First-principles data

compound & symmetry & system & functional & remark & ionization potential (IP) [eV] & measured \\
\hline
(001)-oriented WAg$_4$O$_4$ surface & I4/mmm, No. 139 & t$_{film}$ = 9.7 Å & PBEsol & - & 5.32 & - \\
titanium orthosilicate (TiSiO$_4$) & Cmmm, No. 65 & (100) slab, t$_{film}$ = 12.6 Å & PBEsol+U & - & 7.71 & - \\
GaIn$_2$Se$_3$ & Cm, No. 8 & isolated sheet, 2 layers thick & LDA & doubtful & 5.56 & - \\
(110)-oriented NaCl-type barium sulphide surface & - & t$_{film}$ = 8.9 Å & LDA & - & 4.09 & BaS (cubic, Fm-3m): ionisation energy 4.9 eV (298 K, photoelectric threshold) \\
(100)-oriented trirutile-type magnesium ditantalate surface & - & t$_{film}$ = 7.2 Å & PBE & - & 7.97 & - \\
SnHf$_3$Se$_2$S$_6$ & - & neutral V$_{S}$ defect (next to 2 Hf and 1 Sn) in a sheet, 36-atom supercell & PBEsol & - & 5.85 & - \\
aluminium nitride (AlN) & - & (10$\bar{1}$0) slab, t$_{film}$ = 10.9 Å & HSE06@PBE & - & 6.55 & AlN (P63mc): ionisation energy 9.5 eV (air-exposed epitaxial film, unchanged after sputter and anneal, synchrotron ARUPS) \\
(11$\bar{2}$0)-oriented ordered InP$_{0.5}$Sb$_{0.5}$ surface & P3m1, No. 156 & t$_{film}$ = 6.7 Å & revPBE+D3(BJ) & - & 4.79 & - \\